a-As₇Ge₇S₄₃Te₄₃ by r²SCAN+rVV10 (remark: a learned potential made the glass; this method failed its lab check; its conductivities tend to be low) => Allen–Feldman (AF) thermal conductivity at room temperature 0.140 W m⁻¹ K⁻¹, thermal diffusivity a (T = 300 K) 0.112 mm²/s
a-Si₀.₇₉Al₀.₂₁O₁.₁₁₁N₀.₅₂₃ by r²SCAN+rVV10 (remark: a learned potential made the glass; this method failed its lab check; its conductivities tend to be low) => Allen–Feldman (AF) thermal conductivity at room temperature 1.09 W m⁻¹ K⁻¹, thermal diffusivity a (T = 300 K) 0.552 mm²/s